At the HSE06 on r²SCAN geometries level, an O atom (bonded to 1 Ga and 2 Zn; 3.55 Å from the defect) at an O vacancy holding one H (charge +1; as H on metal; the missing O was bonded to 2 Ga and 1 Zn; nearest metals Ga at 1.8 Å, Ga at 2.1 Å, Ga at 3.2 Å, Zn at 3.4 Å and Zn at 3.4 Å) in amorphous In-Ga-Zn oxide (In:Ga:Zn = 1:1:2) (remark: such values missed their lab check; a learned potential made the glass; includes a lasting rearrangement of the glass) shows a ¹⁷O NMR quadrupolar coupling parameter C_Q of 5.42 MHz.
According to HSE06 on r²SCAN geometries, an O atom (bonded to 1 Ga and 3 Zn; 2.87 Å from the defect) at an O vacancy holding two H (charge 0; as two H on metals; the missing O was bonded to 2 Ga and 1 Zn; nearest metals Ga at 1.7 Å, Zn at 1.9 Å, Ga at 2.9 Å, Zn at 3.4 Å and Zn at 3.6 Å) in amorphous Ga-Zn oxide (Ga:Zn = 1:5) (remark: such values missed their lab check; a learned potential made the glass; includes a lasting rearrangement of the glass) has a ¹⁷O NMR quadrupolar coupling parameter C_Q of 1.73 MHz.
At the LAK on r²SCAN geometries level, an O atom (bonded to 2 Ga and 1 Zn; 3.05 Å from the defect) at interstitial H (charge -1; as a hydroxyl; nearest metals Zn at 2.5 Å, Zn at 2.5 Å, In at 2.6 Å, Ga at 2.7 Å and Ga at 2.9 Å) in amorphous InGaZnO4 of low density (5.53 g/cm³) (remark: such values missed their lab check; a learned potential made the glass; metals trap two of the electrons, and in HSE06 such forms are almost never as stable as charge +1) shows a ¹⁷O NMR quadrupolar coupling parameter C_Q of 5.47 MHz.
At the LAK on r²SCAN geometries level, an O atom (bonded to 1 In and 2 Ga at 1.85 to 2.07 Å) (the higher in coupling of 2 such) in amorphous In-Ga-O with In:Ga = 1:2 (defect-free quenched configuration #1) (remark: such values missed their lab check; a learned potential made the glass) shows a ¹⁷O NMR quadrupolar coupling parameter C_Q of 6.12 MHz.
At the r2SCAN level, an O atom (bonded to 3 In and 1 Zn at 2.01 to 2.26 Å) in amorphous 10:1:1 indium-gallium-zinc oxide (defect-free quenched configuration #4) (remark: such values missed their lab check; a learned potential made the glass) shows a ¹⁷O NMR quadrupolar coupling parameter C_Q of -2.71 MHz and an EFG asymmetry parameter η of 0.31.
At the HSE06 on r²SCAN geometries level, an O atom (bonded to 2 In, 1 Ga and 1 Zn at 1.89 to 2.12 Å) in amorphous In-Ga-Zn oxide (In:Ga:Zn = 5:1:3) (defect-free, quenched sample 3) (remark: such values missed their lab check; a learned potential made the glass; the sign means little, as η is near 1) shows a ¹⁷O NMR quadrupolar coupling parameter C_Q of -2.60 MHz.
At the r2SCAN level, an O atom (bonded to 3 In; 3.21 Å from the defect) at an O vacancy (charge +2; the missing O was bonded to 4 In; nearest metals In at 2.2 Å, In at 2.5 Å, In at 2.9 Å, In at 3.0 Å and In at 3.6 Å) in amorphous In2O3 (remark: such values missed their lab check; a learned potential made the glass; the sign means little, as η is near 1) shows a ¹⁷O NMR quadrupolar coupling parameter C_Q of 5.11 MHz and an EFG asymmetry parameter η of 0.90.
At the LAK on r²SCAN geometries level, an O atom (bonded to 4 In; 2.71 Å from the defect) at an O vacancy (charge +2; the missing O was bonded to 3 In and 1 Ga; nearest metals In at 2.2 Å, In at 2.3 Å, In at 2.4 Å, Ga at 2.4 Å and In at 3.1 Å) in amorphous In-Ga-Zn oxide (In:Ga:Zn = 4:1:1) (remark: such values missed their lab check; a learned potential made the glass) shows a ¹⁷O NMR quadrupolar coupling parameter C_Q of 3.29 MHz.
According to HSE06 on r²SCAN geometries, an O atom (bonded to 2 In and 2 Zn; 3.94 Å from the defect) at interstitial H (charge -1; as H on metal; nearest metals Zn at 1.7 Å, In at 1.9 Å, Zn at 2.5 Å, Ga at 3.0 Å and In at 3.1 Å) in amorphous 3:1:1 indium-gallium-zinc oxide (remark: such values missed their lab check; a learned potential made the glass; usually not the lowest form at this charge) has a ¹⁷O NMR quadrupolar coupling parameter C_Q of -2.45 MHz.
According to HSE06 on r²SCAN geometries, an O atom (bonded to 1 In and 2 Ga; 3.50 Å from the defect) at interstitial H (charge -1; as H on metal; nearest metals Ga at 1.7 Å, Ga at 1.8 Å, Ga at 2.3 Å, Ga at 2.8 Å and In at 3.3 Å) in amorphous In-Ga-O with In:Ga = 1:5 (remark: such values missed their lab check; a learned potential made the glass; usually not the lowest form at this charge) has a ¹⁷O NMR quadrupolar coupling parameter C_Q of 5.77 MHz.
According to r2SCAN, an O atom (bonded to 1 In and 2 Ga at 1.85 to 2.14 Å) in amorphous 1:4:1 indium-gallium-zinc oxide (defect-free quenched configuration #1) (remark: such values missed their lab check; a learned potential made the glass) has a ¹⁷O NMR quadrupolar coupling parameter C_Q of 5.81 MHz and an EFG asymmetry parameter η of 0.32.
At the r2SCAN level, an O atom (bonded to 2 In and 1 Ga; 2.50 Å from the defect) at an O vacancy holding one H (charge -1; as H on metal; the missing O was bonded to 4 In; nearest metals In at 2.1 Å, In at 2.3 Å, In at 2.3 Å, In at 2.6 Å and Ga at 3.1 Å) in amorphous In-Ga oxide (In:Ga = 1:1) (remark: such values missed their lab check; a learned potential made the glass; it may ionize in a larger cell; metals trap two of the electrons, and in HSE06 such forms are almost never as stable as charge +1) shows a ¹⁷O NMR quadrupolar coupling parameter C_Q of 4.57 MHz and an EFG asymmetry parameter η of 0.23.